First-principles data

Compound, Symmetry, Case, Functional, Calculated smallest direct gap [eV]
In2Bi2As3Br3, No. 8, "atomically thin sheet, thickness 1 layer", PBE+D3(BJ), 0.764
B2AsSb, No. 160, -, DFT-LDA, 1.633